Task: estimate the r2SCAN result for Br2 Cd1 F8 in P4/mcc.
Answer: high-frequency dielectric constant ε_∞ (r2SCAN) 2.66

Task: estimate the r2SCAN result for lead copper scandium sulfide (PbCuScS3) in Cmcm.
Answer: high-frequency dielectric constant ε_∞ (r2SCAN) 10.22

Q: What does r2SCAN give for Cl1 La1 O2 Pb1 in Cmcm?
A: The high-frequency dielectric constant ε_∞ (r2SCAN) is 4.56.

Q: What does r2SCAN give for F4 H1 N1 in P21?
A: The high-frequency dielectric constant ε_∞ (r2SCAN) is 1.82.